Computed values

trigonal Ag2ScZr2S6 (space group P-31m) / DFT (r2SCAN) / formation energy: -1.44 eV per atom
cubic MoCo4Pt (space group F-43m) / DFT (r2SCAN) / formation energy: 0.00 eV per atom
monoclinic La5Se5S (space group C2/m) / r2SCAN+rVV10 / formation energy: -2.30 eV per atom
triclinic Li4Ti3V3Sb2O16 (space group P1) / r2SCAN+U / formation energy: -2.52 eV per atom
PdInGa4 (space group I4/mcm) / DFT (r2SCAN) / formation energy: -0.17 eV per atom
cubic MgIr2In (space group Fm-3m) / DFT (r2SCAN) / formation energy: -0.33 eV per atom
monoclinic Ni5Pt4 (space group C2/m) / DFT (r2SCAN) / formation energy: -0.09 eV per atom
tetragonal Pd12SnBi3 (space group P4/mmm) / DFT (r2SCAN) / formation energy: -0.28 eV per atom